formula, case, method, remark, result
cod adsorbed on Ir(211), "cod: 1,5-cyclooctadiene", rev-vdW-DF2, -, "adsorption-induced change in zero-point energy 0.01 eV; total net Bader charge summed over the adsorbate atoms -0.02 e; ΔWF on adsorption, 1.09 nm² per adsorbate -1.09 eV; highest adsorbate normal-mode frequency (harmonic approximation) 2988 1/cm"
Al(CH3)3 adsorbed on Mo(111), -, rev-vdW-DF2, "some starts fell apart, so it may be short-lived", "adsorption-induced change in zero-point energy 0 eV; total net Bader charge summed over the adsorbate atoms -0.21 e; ΔWF on adsorption, 1.2 nm² per adsorbate -0.55 eV; highest adsorbate normal-mode frequency (harmonic approximation) 2977 1/cm"
cyclic CH(CH3)CH2CH2CH2CH2 adsorbed on the Ru(0001) surface, -, rev-vdW-DF2, -, "adsorption-induced change in zero-point energy -0.08 eV; total net Bader charge summed over the adsorbate atoms 0.01 e; ΔWF on adsorption, 1.02 nm² per adsorbate -0.82 eV; highest adsorbate normal-mode frequency (harmonic approximation) 2997 1/cm"